HSE06 on r²SCAN+rVV10 geometries predicts that wurtzite Al0.75Sc0.25N with La on 16.7% of the cation sites (stress-free, one quasi-random Al28Sc12La8N48 cell, lowest unconstrained path found for polarization reversal in 48 formula units) (remark: not checked against measurements; the path passes a structure below both polar states) has a polarization reversal barrier of 17.2 meV per formula unit. HSE06 gives Mo on Hf's site in monoclinic HfO2 (space group P21/c) (charge -2, spin 1, about C1 symmetry, nucleus: Mo with 6 O at 2.06 to 2.36 Å, part of the defect and with the most spin) (remark: transition-metal guests' couplings missed their lab check; this charge is never the stable one; the orbital term is left out, and may be large) an isotropic ⁹⁵Mo hyperfine coupling a of 109 MHz and an axial ⁹⁵Mo hyperfine coupling b (A∥ = a + 2b) of -12.4 MHz.